Computed values

Compound & Space group & System & Method & Remark & Result \\
\hline
MgCdZnSe$_3$ & P6$_3$mc & at a pressure of 1.5 GPa & HSE06 hybrid DFT & - & calculated minimum direct band gap 2.206 eV; median photon energy of the optical transitions 6.803 eV \\
Cd$_3$HgSe$_4$ & Pm & -1.2% (100) biaxial strain & DFT-LDA & - & volume per atom 27.3 Å3/atom \\
HfCrAl$_6$ & P4/mmm & 120-degree spiral spin configuration & r2SCAN meta-GGA & - & total magnetic moment per atom 0.00 Bohr magnetons per atom \\
CoNiSi & P63/mmc & - & MACE-MPA-0 (machine-learned potential) & - & E$_f$ -0.45 eV atom⁻¹ \\
ZrNH & P4$_2$/mmc & - & RPA@r2SCAN & - & relative energy vs. F$\bar{4}$3m ordering 278.9 meV atom⁻¹ \\
WNi$_7$ & P$\bar{6}$m2 & - & PET-OMat-S (machine-learned potential) & - & arithmetic mean of the Voigt and Reuss shear moduli 86.20 GPa; Young's modulus E in the Hill approximation 228.8 GPa; elastic modulus C$_{11}$ 353.9 GPa; elastic modulus C$_{12}$ 177.1 GPa; elastic modulus C$_{13}$ 133.0 GPa; elastic modulus C$_{33}$ 388.1 GPa \\
ZnHfO3 & R-3 & - & DFT (PBEsol) & doubtful & lattice parameter c 13.96 angstrom \\
W$_3$Se$_2$Te$_4$ & P$\bar{6}$m2 & +2% (0001) biaxial strain & r2SCAN+rVV10 & - & calculated minimum direct band gap 0.257 eV \\
In$_5$Ga$_2$As$_7$ & R3m & - & HSE12 & - & calculated bandgap 0.61 eV \\
Hf$_3$Br$_2$Cl$_4$ & P3m1 & - & HSE06+D3 & - & calculated minimum direct band gap 2.134 eV \\
BaPbTi$_2$O$_6$ & Pmm2 & - & r2SCAN meta-GGA & - & volume per atom 12.9 Å3/atom \\
CaLuSi$_2$ & Amm2 & - & r2SCAN+D3(BJ) & - & E$_f$ -0.70 eV atom⁻¹ \\
Cd$_5$Be$_3$S$_7$Te & Cm & - & WC & - & hole effective mass (harmonic mean over directions) 0.490 mₑ \\
CaLaSe$_2$ & P4/mmm & +1.5% (001) biaxial strain & DFT-LDA & - & density of electronic states g(E) within roughly 0.2 eV on either side of the Fermi level 0.304 states/eV per atom; mean magnitude of the group velocity on the Fermi surface 8.088 10⁵ m/s; total energy per atom referenced to zero strain 6.562 meV atom⁻¹; half-trace of the in-plane stress tensor (compression negative) 2.582 GPa \\
MnGeN2 & P63/mmc & - & DFT (PBEsol) & - & S-wave velocity of the polycrystalline material 4.068 km/s; Θ$_D$ (elastic) 616.5 K \\
InAl$_2$As$_3$ & Imm2 & - & DFT (PBEsol) & - & m$_e$* 0.07 mₑ \\